the gas-phase reaction Al(CH3CH(CH2)CH3)2(Me-amd) → Al(CH3CH(CH2)CH3)(Me-amd)(CH3) + CH3CHCH2, Me-amd: N,N'-dimethylacetamidinate; PBE0-D3(BJ) (remark: the same calculation in ωB97M-V missed its lab check on main-group barriers); activation entropy at 298 K and 1 bar (one step): -2 J/(mol K)
the gas-phase protolysis MoF5 + HCOOH → Mo(HCOO)F4 + HF; ωB97X-D3(BJ); molar activation entropy from infinitely separated reactants along the doublet reaction path at 1 bar and 298 K: -170.5 J/(mol K); zero-point energy of the doublet transition state relative to the separated reactants: 0.7 kJ mol⁻¹